DFT (r2SCAN) gives Cu2EuSrAs2 (P-3m1) (on the lattice of SrCaCu2As2) a magnetic moment of 1.17 μB/atom. MS-B86bl predicts that CuGeF6 (P-1) has a magnetic moment of 0.12 μB/atom. hybrid DFT (HSE06) predicts that CrAlF6 (R-3) has a magnetic moment of 0.38 μB/atom. optB86b-vdW gives Ga4Co3Mn (P4/mmm) a magnetic moment of 0.30 μB/atom. LAK gives AlFe2 (P-3m1) a magnetic moment of 1.67 μB/atom. DFT-LDA gives InNi2Zr (Fm-3m) (on the lattice of TiNi2In) a magnetic moment of 0.00 μB/atom. hybrid DFT (HSE06) predicts that Pt2Co (Immm) has a magnetic moment of 0.96 μB/atom. HSE12s predicts that AgCd2Fe (P4/mmm) has a magnetic moment of 0.85 μB/atom. DFT-LDA gives WHfV2S8 (Pmm2) a magnetic moment of 0.08 μB/atom. vdW-DF2 gives PdFe2 (Cmmm) a magnetic moment of 1.93 μB/atom. DFT (PBEsol) predicts that Na2AuCoO4 (Cm) (-0.75% biaxial strain in the (100) plane) (remark: doubtful: it relaxed to a cell whose proportions differ from the given one's by over 8%) has a magnetic moment of 0.00 μB/atom. DFT (r2SCAN) gives NiFe2Nb (P4/mmm) (at 2.5 GPa) a magnetic moment of 0.71 μB/atom. MS-B86bl predicts that HfVS2Se2 (C2/m) has a magnetic moment of 0.17 μB/atom. DFT (PBEsol) predicts that Pt4FeMnTi2 (Cmmm) has a magnetic moment of 0.69 μB/atom. DFT-LDA gives Mo2W2TiC5 (P3m1) a magnetic moment of 0.00 μB/atom. AM05 gives MnCr2S4 (P-1) a magnetic moment of 0.00 μB/atom. Experiment gives MnCr2S4 (spinel, Fd-3m) a saturation moment per atom of 0.171 μB (1.5 K, extrapolated to zero field, magnetization). DFT (PBEsol) predicts that Fe2Co4NiPtB4 (Amm2) has a magnetic moment of 0.66 μB/atom. SCAN predicts that VMoS4 (P-6m2) has a magnetic moment of 0.16 μB/atom. hybrid DFT (HSE06) gives Mg2YCo2 (I4/mmm) a magnetic moment of 0.64 μB/atom. DFT (r2SCAN) predicts that Ag8Mo (I4/mmm) has a magnetic moment of 0.44 μB/atom. DFT (r2SCAN) predicts that AgNi3N (Pm-3m) (-3% biaxial strain in the (001) plane) has a magnetic moment of 0.22 μB/atom. hybrid DFT (HSE06) predicts that Bi2FeBa3O9 (P-3m1) (at 1.5 GPa) has a magnetic moment of 0.31 μB/atom. hybrid DFT (HSE06) gives GaMnLa (P4/nmm) (remark: not the ground state) a magnetic moment of 1.33 μB/atom. r2SCAN+D3(BJ)+SOC predicts that 1T-vanadium diselenide (P-3m1) has a magnetic moment of 0.36 μB/atom.